According to r²SCAN+rVV10, a SrZn2Sb2(0001) slab in P-3m1 (top layer Zn, then Sb) has a tensile surface stress averaged over directions of 0.3 N/m.
According to PBE0, the complex formed by a beryllium substitutional on aluminum and a gallium substitutional on aluminum in wurtzite AlN in P6_3mc has a transition level above valence band (0/-1) of 1.37 eV.
At the HSE06 level, a nitrogen substitutional on germanium in ordered Ge0.3125Si0.6875 in Cm (site 2a at 0.53 0 0.61) shows a transition level above valence band (+1/0) of 0.16 eV, a transition level below conduction band (+1/0) of 0.89 eV, a transition level above valence band (0/-1) of 0.73 eV and a transition level below conduction band (0/-1) of 0.32 eV.
At the r²SCAN+rVV10 level, Ca2SCl2 in R-3m shows a layer electron affinity of 3.22 eV, a layer thickness between outermost nuclei of 6.11 Å, a layer strain when freed of 0.0 %, a layer spacing in the crystal of 9.05 Å and a shortest contact between layers of 3.76 Å.
According to HSE06, a nitrogen substitutional on oxygen in Li4Ca(BO3)2 in Pnnm (site 4g at 0.25 0.86 0) has a transition level above valence band (+1/0) of 0.89 eV, a transition level below conduction band (+1/0) of 5.79 eV, a transition level above valence band (0/-1) of 3.17 eV and a transition level below conduction band (0/-1) of 3.52 eV.
At the r²SCAN with HSE06 band edges level, a fluorine substitutional on oxygen in ordered Ga0.5Al1.5O3 in R-3 (site 18f at 0.0 0.31 0.13, in the growth that favours it most) (remark: further charges may be stable) shows a formation energy with Fermi level in mid gap of 0.49 eV.
At the r2SCAN level, a neutral phosphorus vacancy defect in ScRuP in P-62m (site 1a at 0 0 0, P-rich) shows a unrelaxed formation energy of 3.98 eV and a change of net moment of 0.0 μB.
According to r2SCAN, the (010) surface of BaTiOF4 in Pbcm (ending in 3 F over Ba, from the bulk band edges) has an ionization energy of 6.82 eV.